According to DFT-HSE06, the (100) surface of Cs2GeCl4Br2 (I4/mmm) (11.1 Å film) has an average nearest-neighbor distance of 2.643 Å, a film thickness measured between the outermost atomic centers of 10.79 Å and a closest atom–atom distance of 2.275 Å. According to DFT-PBEsol, Pb substituting for Ti (site 3 of 5) in Ti5Cr2C2N5 (R3m) (6.67% Pb) has a cell parameter a of 3.026 Å, a c-axis lattice parameter of 50.32 Å, a mean distance between the dopant and its 6 nearest neighbours of 2.322 Å and a relative change in volume per atom of 3.616 %. According to r2SCAN+D3(BJ)-ATM, a sheet of niobium oxide dibromide (NbOBr₂) (C2, #5) (thickness 1 layer) has an E_vac − E_CBM of 4.82 eV. At the DFT-r2SCAN level, Ag₄SnSe₅(001) surface (I4/m, #87) (slab thickness = 5.5 Å) shows an average nearest-neighbor distance of 2.649 Å, a film thickness measured between the outermost atomic centers of 3.160 Å and a closest atom–atom distance of 2.604 Å. According to DFT-PBEsol, 1T-PtSe2 (P-3m1) has a D(E) averaged from about 0.4 eV below to about 0.4 eV above E_F of 0.262 states/eV per atom. At the DFT-r2SCAN level, neutral Si on the Ge site (Si_Ge) (site 1 of 2) in Ge₂Si₉C (Cm, #8) (periodic cell with 48 atoms) shows an average nearest-neighbor outward relaxation at the defect site of -0.062 Å and a maximum atomic displacement in the host lattice of 0.063 Å. According to DFT-HSE06, BaSrFe₂Rh₂P₄ (C222, #21) has a D(E) averaged from about 0.4 eV below to about 0.4 eV above E_F of 0.257 states/eV per atom, a shear modulus (VRH average) of 60.84 GPa, an isotropic Young's modulus in the Voigt–Reuss–Hill (VRH) scheme of 151.6 GPa, a max. Γ phonon freq. (computed cell) of 448.1 1/cm, an energy of mixing ΔE_mix (reference states: BaFeRhP₂ and SrFeRhP₂, both in space group I4̄m2) of 6.742 meV per atom and a Poisson's ratio (Hill) of 0.246. At the revTPSS level, a neutral O-site vacancy (V_O) (site 1 of 2) in cadmium oxide (CdO) (Pmmn, #59) (supercell of 24 atoms, under cadmium-rich conditions) (remark: doubtful: it includes the strain energy of another functional's geometry) shows a ΔE_f of 0.31 eV. At the WC level, Sc₅SnTe₅(010) surface (C2/m, #12) (slab thickness = 8.7 Å) shows a D(E) averaged from about 0.2 eV below to about 0.2 eV above E_F of 0.398 states/eV per atom. At the DFT-PBEsol level, MnFe2Ni3 (P4/nmm) shows a cell parameter a of 3.483 Å, a c-axis lattice parameter of 10.61 Å, a density of 8.842 g/cm³, an average nearest-neighbor distance of 2.463 Å and a closest atom–atom distance of 2.463 Å. According to DFT-r2SCAN, a neutral S vacancy (6-fold site) in La6YS8 (I4/mmm) (30-atom cell) has a D(E) averaged from about 0.4 eV below to about 0.4 eV above E_F of 0.433 states/eV per atom. According to DFT-PBEsol, TiAgAl₂ (P4mm, #99) (remark: without LO-TO splitting) has a maximum zone-center phonon frequency (no LO-TO splitting) of 314 1/cm. According to DFT-PBEsol, N substituting for C (next to 3 Cr and 3 Ti) in TiCr3C2Si2 (P3m1) (1 in 8) has an energy of substitution of -1.41 eV. At the DFT-r2SCAN level, Si incorporated on the B sublattice (Si_B) (next to 3 As and 1 P) in B₄NP₂As (Cm, #8) (sublattice concentration 1/16) shows a cell parameter a of 5.840 Å, a unit-cell edge length b of 3.042 Å, a c-axis lattice parameter of 10.73 Å, a mean distance between the dopant and its 4 nearest neighbours of 2.176 Å and a relative change in volume per atom of 3.708 %. At the DFT-HSE06 level, the (11-20) surface of KScO2 (P63/mmc) (8.0 Å film) shows an average nearest-neighbor distance of 2.177 Å, a film thickness measured between the outermost atomic centers of 7.908 Å and a closest atom–atom distance of 1.977 Å. At the DFT (LDA) level, the (010) surface of SrPdNiGa5 (Imm2) (7.1 Å film) (remark: doubtful: it includes the strain energy of another functional's geometry) shows an E_surf of 1.34 J/m2. According to TASK, the (11-20) surface of MoCrC (P3m1) (4.4 Å film) has a calculated E_g of 0.00 eV. According to DFT-PBEsol, a (10-10) film of RbVBr₃ (approximately 13 Å thick, with K on the outermost Rb sites) has a net magnetization of 0.60 μB per atom. According to r2SCAN+rVV10, ZnAlAsS(112̄0) surface (R3m, #160) (slab thickness = 3.9 Å) has a valence band maximum below the vacuum level of 6.15 eV. According to DFT-PBEsol, Cd incorporated on the Ag sublattice (Cd_Ag) (site 3 of 3) in CoAg (P3̄m1, #164) (with 16.7% cadmium) has a cell parameter a of 2.694 Å, a c-axis lattice parameter of 26.45 Å, a mean distance between the dopant and its 12 nearest neighbours of 2.803 Å and a relative change in volume per atom of 1.597 %. At the DFT-PBEsol level, a neutral Ba vacancy (site 2 of 5) in Ba3Ge4 (Cmmm) (28-atom cell) shows a calculated energy gap between occupied and unoccupied states of 0.000 eV. According to DFT-r2SCAN, K incorporated on the Ba sublattice (K_Ba) in BaCu₂O₂ (I4₁/amd, #141) (sublattice concentration 1/6) has an energy of substitution of 2.79 eV. According to DFT-r2SCAN, a neutral Pd-site vacancy (V_Pd) (12-fold site) in CaYPd₈B₂ (P3̄1m, #162) (periodic cell with 36 atoms) has an average nearest-neighbor outward relaxation at the defect site of 0.011 Å and a maximum atomic displacement in the host lattice of 0.068 Å. According to optPBE-vdW, the (110) surface of ScInZnSe3 (Cmcm) (11.2 Å film) (remark: doubtful: it includes the strain energy of another functional's geometry) has an E_surf of 0.49 J/m2.